DFT results

boron nitride (P-6m2, No. 187), two-dimensional (2D) nanosheet, 1 layer
functional: DFT-LDA
electron affinity: 1.62 eV
measured: BN (cubic, F-43m): electron affinity = -0.3 eV

La2SSe2(11-20) slab (P-6m2, No. 187), 9.3 Å film
functional: PET-MAD-S 1.6 (machine-learned potential)
surface energy: 0.59 J/m2

CoNi2Si6 (Immm), (100) surface, 7.5 Å film
functional: r2SCAN meta-GGA
work function: 4.99 eV

CoTi (Pm-3m), (110) surface, 12.5 Å film
functional: DFT (PBEsol)
remark: doubtful
magnetic moment: 0.13 μB/atom

ordered Sc0.25Al0.75N (Pm-3m, No. 221), neutral point defect V_{Al}, 32-atom cell
functional: DFT (PBE)
remark: doubtful
net spin moment of the cell: 0.195 μB
largest spin moment on one atom: 0.041 μB

orthorhombic nickel monosilicide(100) slab (Pnma, No. 62), 7.6 Å film
functional: DFT (PBE)
surface energy: 2.25 J/m2

ordered Sc0.25In0.75N (Pm, No. 6)
functional: DFT (PBEsol)
calculated widest gap near the Fermi level: 0.710 eV
calculated gap between filled and empty levels: 0.710 eV

GaTlCo4Mn2 (R-3m, No. 166), point defect Fe_{Mn}, 1 in 8
functional: DFT (PBE)
substitution energy: -0.03 eV

Sc2ZnPb (P4/mmm), (110) surface, 7.4 Å film
functional: DFT (PBEsol)
density of states within about 0.2 eV of the Fermi level: 1.004 states/eV per atom

LaB4C2 (Amm2, No. 38), point defect Hf_{La}, 1 in 4
functional: MACE-MPA-0 (machine-learned potential)
substitution energy: 3.02 eV

Al2InPAs2 (Cm, No. 8)
functional: SevenNet-0+D3(BJ) (machine-learned potential)
bulk modulus: 73 GPa

B4 magnesium oxide(10-10) slab, 5.7 Å film
functional: DFT (PBE)
ionization potential: 5.37 eV
measured: MgO (Fm-3m): ionisation energy = 6.7 eV (MIES)

ordered ZnS0.4Se0.4Te0.2(010) slab (Imm2, No. 44), 6.0 Å film
functional: DFT (PBEsol)
remark: doubtful: the cells may differ in a second way, such as a distortion that only some of them made, so their differences needn't come from the stated change
distance between the film's outermost nuclei: 4.645 Å

ordered BaSi1.5Ge0.5 (Imm2, No. 44)
functional: PET-MAD-S 1.6 (machine-learned potential)
bulk modulus: 44 GPa

Al2Zr5C3 (C2/m, No. 12)
functional: r2SCAN meta-GGA
lattice constant a: 5.767 Å
lattice constant b: 3.329 Å
lattice constant c: 17.36 Å

tin dioxide (I-42d, No. 122), neutral point defect V_{Sn}, 24-atom cell
functional: r2SCAN meta-GGA
remark: doubtful
largest spin moment on one atom: 0.868 μB